Calculated properties

Formula & Space group & System & Theory & Remark & Result \\
\hline
wurtzite InN & P63mc & Pb on In's site, with the pure elements as reservoirs & HSE06 & an unsure finite-size correction; not checked against measurements & E_form (E_F at midgap) 0.72 eV; lowest-formation-energy charge state at midgap 1 e; charge-state +1 formation energy (E_F at the VB maximum) 0.38 eV \\
aluminum nitride AlN & P63mc & ordered alloy formed by replacing 1 out of every 4 Al atoms with Y, hexagonal wurtzite, P3m1-symmetric Al3YN4 cell with no net charge, containing pure Y (0001) atomic layers, stretched along [0001], free of lateral and shear stress & r2SCAN & the cell distorts with no load, and only one orientation of that was followed; a plane has slipped, so the cell is no longer wurtzite & σ_true at 1% tensile strain 3.57 GPa; σ_true at 2.5% tensile strain 8.85 GPa; σ_true at 5% tensile strain 17.2 GPa; σ_true at 7.5% tensile strain 24.6 GPa; σ_true at 10% tensile strain 30.2 GPa; σ_true at 12.5% tensile strain 33.8 GPa \\
NH2/H-terminated Si(100)-(2×1) (one of each per dimer, all NH2 on the same side of the dimer row) & - & F atom (bonded to Si of the surface; one of 2 alike) of reacted XeF2 (split into Xe (with no bond to the surface) and 2 × F (on Si)), surface coverage 0.85 nm⁻² & HSE06 ΔSCF on r2SCAN+rVV10 geometries & its lab check passed, but had no case like this; other products may be lower & F 1s binding energy (referenced to the vacuum level of the adsorbate-free surface, calibrated to one measured line) 689.81 eV \\
interstitial O near the interface of amorphous Al2O3 on amorphous InGaZnO4 & - & 0.5 Å into the amorphous InGaZnO4 from interface 2, bonded to 1 O + 1 Zn at charge +2, bonded to 1 Al + 2 In + 1 Zn at charge -2 & HSE06 & one site in one model & total spin magnetisation in charge state +2 0.00 μ_B; shortest interatomic distance from the O atom to a bonded neighbor, O, charge state +2 1.377 angstrom; IAO charge on the oxygen atom (q = +2) -0.49 e \\
gallium arsenide GaAs & F-43m & ordered alloy formed by replacing 1 out of every 8 As atoms with N, neutral Ga8As7N supercell, space group F-43m, uniaxial tension along [111], all other stress components relaxed & r2SCAN & the structure may change to another form before the highest stress & length of the most stretched Ga–N bond at 20.3% tensile strain 4.243 angstrom; length of the most stretched Ga–N bond at 21.6% tensile strain 4.297 angstrom \\
F-terminated monoclinic HfO2(001) (7.6 bridging F/nm²) & - & Ge atom (bonded to 4 H) of intact adsorbed GeH4, surface coverage 0.95 nm⁻² & PBEsol ΔSCF on r2SCAN+rVV10 geometries & not checked against measurements; one of several forms of this termination; the surface is metastable, as it has a lower form; a 3p hole stands in for the 3d one & Ge 3d5/2 core-level shift with respect to Ge bound to 4 H atoms in gaseous GeH4 -0.34 eV \\
BP (F-43m) with Se on 3.12% of the P sites (1.3×10²¹ cm⁻³) & - & periodic array of neutral dopants, at the undoped r2SCAN lattice, no spin-orbit coupling & LAK on r2SCAN geometries & not checked against measurements & impurity potential seen by electrons 0.04 eV from E_C at a crystal momentum transfer of 0.69 Å⁻¹ (rms matrix element × V_cell) 3 eV Å³ \\
gaseous Hf(OMe)2 & - & name: dimethoxohafnium & binary-encounter-Bethe (BEB) theory on G0W0 levels//ωB97X-D3(BJ) & not checked against measurements & k_ion (Maxwellian electrons, k_BT = 2 eV) 2e-15 m³/s; k_ion (Maxwellian electrons, k_BT = 3 eV) 8.8e-15 m³/s; k_ion (Maxwellian electrons, k_BT = 5 eV) 3.6e-14 m³/s; k_ion (Maxwellian electrons, k_BT = 10 eV) 1.3e-13 m³/s \\
zinc-blende BN & - & B_N, charge +1, spin 1/2, about Cs symmetry, nucleus: N with 4 B at 1.52 to 1.58 Å, 2.64 Å from the atom with the most spin, mean of 2 alike & r2SCAN on HSE06 geometries & the ground state is unsure; the sign means little, as η is near 1 & quadrupolar coupling constant C_Q for nitrogen-14 0.27 MHz \\
amorphous InGaZnO_x (In/Ga/Zn molar ratio 5/1/3) & - & O atom (bonded to 2 In and 2 Zn at 1.97 to 2.06 Å), defect-free, melt-quenched sample 6 & r2SCAN & such values missed their lab check; a learned potential made the glass & C_Q(¹⁷O) -1.93 MHz; EFG asymmetry parameter η 0.36 \\
W & Pm-3n & Pt migration by the vacancy mechanism, on W's site, paired with a vacancy of W & r2SCAN & this method missed its lab check on differences between solutes & activation energy for diffusion including vacancy formation, thermal equilibrium vacancies 6.99 eV; activation energy of diffusion at a fixed vacancy concentration 3.23 eV \\
rhombohedral AlLaO3 & R-3c & Ti_Al, charge +1, atom: O with 1 Al at 1.91 Å, 1 Ti at 1.94 Å and 4 La at 2.53 to 2.94 Å, 1.9 Å from the defect & HSE06 ΔSCF on r2SCAN geometries & such values missed their lab check & O 1s BE shift vs. pristine crystal 0.37 eV \\
alpha-Al2O3 & - & S_O, lowest formation energy configuration for each q & HSE06 & not checked against measurements & lowest principal elastic dipole moment at charge 0 (positive sign: defect expands the lattice) 15.2 eV; intermediate eigenvalue of the elastic dipole tensor in charge state 0 (positive for lattice expansion) 21.2 eV; largest principal value of the elastic dipole tensor in charge state 0 (positive for lattice expansion) 29.8 eV \\
NH-terminated TiN(111) (1 ML of NH on the sites of the next N layer) & - & surface N atom (bonded to H, and to C of the adsorbate; accepting 2 H bonds from N; 2.0 Å above the adsorbate-free surface's top heavy atom) beside reacted CO2 (turned into CHNO2 (with NH from the slab, on Ti)), surface coverage 1.08 nm⁻² & r2SCAN ΔSCF on r2SCAN+rVV10 geometries & its lab check passed, but had no case like this; an idealized termination; other products may be lower; the hole is probably overscreened in this small cell & N 1s binding energy (referenced to the Fermi level, calibrated to one measured line) 397.64 eV; N 1s binding energy shift relative to the substrate peak 0.42 eV; final-state contribution to the N 1s core-level shift relative to the substrate peak 1.93 eV \\
tantalum nitride Ta4N3 & I4/mmm & In_N, vacancy-ordered rock-salt structure, lowest-energy inequivalent site & PBEsol on r2SCAN geometries & not checked against measurements & solution energy of In relative to bulk In and N2 10.69 eV \\
3C-CSi & - & Ru_Si, 3C polytype, charge +1, spin 1/2, about D2d symmetry, nucleus: Si with 4 C at 1.88 to 1.89 Å, 6.17 Å from the atom with the most spin, mean of 4 alike & HSE06 & the isotropic part lacks core polarization & ²⁹Si isotropic hyperfine coupling constant -1.65 MHz; axial spin-dipolar term b of the ²⁹Si A-tensor (A∥ = a_iso + 2b) -0.32 MHz \\